{"formula": "AgAlGeSe4", "sg": "I-4, #82", "case": "substitutional Cl impurity at the Se site (ClSe), 1/20 substitution", "xc": "MACE-MPA-0 (machine-learned potential)", "substitution energy E_sub [eV]": -0.48}
{"formula": "SrYPt2P2", "sg": "P-3m1", "xc": "LDA", "N(E) within ~0.4 eV of E_F [states/eV per atom]": 0.359}
{"formula": "La4Rh3", "sg": "I-43d, #220", "case": "neutral Rh vacancy defect (VRh), 28-site supercell, μ_Rh at the Rh-rich limit", "xc": "HSE06", "remark": "doubtful: it includes the strain energy of another functional's geometry", "defect formation enthalpy ΔH_f [eV]": 1.37}
{"formula": "Mo3S2Se3Te", "sg": "Cm, #8", "case": "two-dimensional structure, layer count 2", "xc": "r2SCAN+D3(BJ)", "conduction-band effective mass [mₑ]": 0.53}
{"formula": "SrTe3", "sg": "P-42_1m, #113", "xc": "r²SCAN", "C13 [GPa]": 13.58, "C33 [GPa]": 55.81, "C44 [GPa]": 16.04, "Poisson's ratio ν_H in the Hill approximation": 0.253, "longitudinal sound velocity v_l (polycrystalline) [km s⁻¹]": 3.039, "transverse elastic wave velocity in the polycrystal [km s⁻¹]": 1.748}
{"formula": "La2PdSi3", "sg": "P6/mmm", "case": "neutral La interstitial, 24-atom cell, from the pure elements", "xc": "optB88-vdW", "remark": "doubtful: it includes the strain energy of another functional's geometry", "defect formation enthalpy ΔH_f [eV]": 3.98}
{"formula": "Ba2S3Y", "sg": "C2/m, #12", "xc": "r2SCAN+rVV10+SOC", "remark": "doubtful: it includes the strain energy of another functional's geometry", "ΔE_f [eV per atom]": -2.43}
{"formula": "S5Se3Sn2Ti2", "sg": "Cm, #8", "case": "substitutional As impurity at the S site (AsS) (site 3 of 4), 1/10 substitution", "xc": "LDA", "calculated energy gap between occupied and unoccupied states [eV]": 0.000}
{"formula": "I3Ru", "sg": "P-31m, #162", "xc": "HISS", "maximum local spin moment [μB]": 0.942}
{"formula": "CoMnRhTi", "sg": "F-43m, #216", "case": "(110) surface plane, thickness t = 8.4 Å", "xc": "AM05", "remark": "doubtful", "N(E) within ~0.2 eV of E_F [states/eV per atom]": 0.704, "spin polarization near E_F [%]": -1.92, "maximum local spin moment [μB]": 3.767}
{"formula": "In2NP", "sg": "Cm, #8", "case": "neutral In vacancy defect (VIn) (site 5 of 6), supercell of 36 atoms", "xc": "r²SCAN", "avg. 1NN radial relaxation around the defect (+ outward, − inward) [angstrom]": 0.449, "maximum host-atom displacement Δr_max [angstrom]": 0.557}
{"formula": "CaGa4", "sg": "C2/m, #12", "case": "(010) surface plane, thickness t = 6.1 Å", "xc": "HSE06", "remark": "doubtful: it includes the strain energy of another functional's geometry", "E_surf [J/m2]": 0.89}